According to PBEsol, orthorhombic RuIr$_3$Sc$_2$As$_4$ (C222, orthorhombic) has an E$_{form}$ of -0.4 eV/atom. At the HSE06 level, As on the Ge site (AsGe) in orthorhombic PdGeS (Pca2$_1$, orthorhombic) (1 of 8 replaced) shows a calculated largest energy gap near the Fermi level of 0.335 eV and a calculated occupied-unoccupied gap of 0.000 eV. According to HSE06, Be on the Mg site (BeMg) in tetragonal Bi$_2$CdMgLi$_2$ (P-4m2, tetragonal) (1 of 4 replaced) has a calculated largest energy gap near the Fermi level of 0.309 eV and a calculated occupied-unoccupied gap of 0.309 eV. At the HSEsol level, Mg2RhGa (P63/mmc) shows an electronic density of states near the Fermi level (within about 0.4 eV) of 0.455 states/eV per atom. At the SevenNet-0 (machine-learned potential) level, trigonal Ta$_2$LiNaS$_4$ (P-3m1, trigonal) shows a volume of 17 Å³ per atom. At the PBEsol level, FeNbGe2 (P4/nmm) shows a unit-cell edge length a of 3.625 Å, a lattice parameter c of 9.048 Å, a mass density of 8.213 g/cc, a mean nearest-neighbour distance of 2.541 Å and a minimum interatomic distance of 2.455 Å. At the PBEsol level, SmCuPb (Cmc21) shows an electronic density of states near the Fermi level (within about 0.4 eV) of 2.843 states/eV per atom, a spin polarisation in the vicinity of the Fermi level of 79.85 % and a max. atomic spin moment m$_s$ of 5.376 Bohr magnetons. According to r2SCAN, monoclinic V$_2$Ti$_2$SiC$_2$ (C2/m, monoclinic) has a volume of 13 Å³ per atom. At the PBEsol level, a (100) slab of In$_5$Ti$_2$ (thickness ≈ 10 Å, Cd substituted for the outermost In) shows a spin polarisation in the vicinity of the Fermi level of 10.47 % and a max. atomic spin moment m$_s$ of 1.014 Bohr magnetons. According to r2SCAN, Sb substituting for Bi in LiBi (P4/mmm) (1 in 16) has an average distance from the dopant site to its 12 nearest neighbors of 3.170 Å and a change in average atomic volume of -0.412 %. At the r2SCAN level, Fe4 Mo1 Ti6 W1 (I4/mmm, #139) shows an electronic density of states near the Fermi level (within about 0.4 eV) of 0.612 states/eV per atom and a mixing enthalpy with respect to P4/mmm Ti$_3$MoFe$_2$ and P4/mmm Ti$_3$WFe$_2$ of 2.507 meV atom⁻¹. According to LDA, Ni on the Pt site (Ni$_{Pt}$) (site 1 of 4) in tetragonal GaPt$_9$V$_2$ (P4/mmm, tetragonal) (doped with 11.1% nickel) has an electronic density of states near the Fermi level (within about 0.4 eV) of 0.954 states/eV per atom, a spin polarisation in the vicinity of the Fermi level of 39.90 %, a net magnetic moment of the simulation cell (spin only) of 1.826 Bohr magnetons and a max. atomic spin moment m$_s$ of 0.955 Bohr magnetons. At the r2SCAN+D3(BJ) level, a (111)-oriented cubic In$_2$Pd surface (Fm-3m, cubic) (7.3 Å slab) (remark: doubtful) shows a vacuum work function of 4.2 eV. At the r2SCAN+D3(BJ) level, a (100)-oriented monoclinic Al$_3$Ga$_2$O$_8$ surface (C2/m, monoclinic) (13.5 Å slab) shows a calculated VBM–CBM gap of 0.0 eV. At the r2SCAN level, a (100)-oriented tetragonal NiCuLaGe$_2$ surface (P4/nmm, tetragonal) (6.3 Å slab) shows a surface energy σ of 1.4 J/m². Measurements on undoped ZnAs2 (P21/c) find a band gap of 0.92 eV. At the HSE06 level, Cd on the Zn site (CdZn) (site 1 of 2) in monoclinic zinc diarsenide (1 of 16 replaced) shows a calculated largest energy gap near the Fermi level of 0.838 eV and a calculated occupied-unoccupied gap of 0.838 eV. At the r2SCAN level, monoclinic Hg$_3$Pb$_3$SeTe$_2$S$_3$ (Cm, monoclinic) (remark: doubtful) shows a hole effective mass (harmonic mean over directions) of 0.753 mₑ. At the LDA level, Sb substituting for Sn (next to 6 S) in Sn2S3Se (P3m1) (1 in 8) shows a calculated occupied-unoccupied gap of 0.000 eV. According to HSE06, Br on the F site (BrF) (site 1 of 3) in monoclinic MnSrF$_5$ (C2/c, monoclinic) (1 of 20 replaced) (remark: not the ground state; doubtful) has a calculated largest energy gap near the Fermi level of 2.956 eV. At the r2SCAN level, a (101)-oriented tetragonal Mn$_5$VTa$_4$ surface (P4/mmm, tetragonal) (11.7 Å slab) shows a vacuum work function of 3.9 eV. At the HSE06+D3(BJ) level, S on the O site (S$_{O}$) (next to 1 Se and 2 V) in triclinic H$_2$VSeO$_5$ (P-1, triclinic) (1 of 20 replaced) shows a calculated occupied-unoccupied gap of 3.287 eV, a net magnetic moment of the simulation cell (spin only) of 4 Bohr magnetons and a max. atomic spin moment m$_s$ of 0.823 Bohr magnetons. According to PBEsol, the (010) surface of Nb5TiC6 (C2/m) (9.4 Å film) has a vacuum work function of 3.9 eV. At the HSE06 level, a (101)-oriented tetragonal Bi$_4$PdRh surface (P4/mmm, tetragonal) (7.7 Å slab) shows a calculated VBM–CBM gap of 0.0 eV. At the optB86b-vdW level, monoclinic Al$_7$Cu$_2$Sc$_3$ (C2/m, monoclinic) shows an electronic density of states near the Fermi level (within about 0.4 eV) of 0.421 states/eV per atom. According to vdW-DF-cx, Cl on the S site (Cl$_{S}$) (next to 2 Hf and 1 V) in monoclinic VZrHf$_2$S$_8$ (P2/m, monoclinic) (1 of 16 replaced) (remark: doubtful: it includes the strain energy of another functional's geometry) has a ΔE$_{sub}$ of -0.9 eV. According to HSE06, a (11-20)-oriented hexagonal CoFe$_5$Mn$_2$ surface (P-6m2, hexagonal) (4.9 Å slab) (remark: doubtful: the cells may differ in a second way, such as a distortion that only some of them made, so their differences needn't come from the stated change) has an electronic density of states near the Fermi level (within about 0.2 eV) of 0.268 states/eV per atom, a spin polarisation in the vicinity of the Fermi level of -8.25 % and a max. atomic spin moment m$_s$ of 4.159 Bohr magnetons. According to MACE-MPA-0 (machine-learned potential), monoclinic Ni$_5$Cu$_2$ (C2/m, monoclinic) has a θ$_D$ from elastic constants of 437.8 K. At the HSE06 level, As substituting for S (next to 1 Hf and 2 Zr) in a sheet of HfZrTaS6 (1 in 18) (remark: doubtful) shows a vacuum work function of 5.3 eV. At the HISS+SOC level, a (010)-oriented monoclinic TaMg$_2$N$_3$ surface (C2/m, monoclinic) (4.6 Å slab) shows a calculated VBM–CBM gap of 0.7 eV. At the PBEsol level, Bi on the Ca site (BiCa) in orthorhombic Cu$_2$CaO$_3$ (Pmmn, orthorhombic) (1 of 8 replaced) shows a ΔE$_{sub}$ of 4.1 eV. At the r2SCAN level, Ni on the Fe site (NiFe) in CuAl2-type iron digermanide (1 of 8 replaced) shows a unit-cell edge length a of 5.882 Å, a lattice parameter c of 4.931 Å, an average distance from the dopant site to its 10 nearest neighbors of 2.543 Å and a change in average atomic volume of -0.949 %. At the r2SCAN level, cubic PtCoHf$_6$ (Pm-3, cubic) shows a mass density of 14.54 g/cc, a mean nearest-neighbour distance of 2.731 Å, an avg. distance from Pt to its 12 NNs of 2.983 Å and an avg. distance from Co to its 12 NNs of 2.976 Å.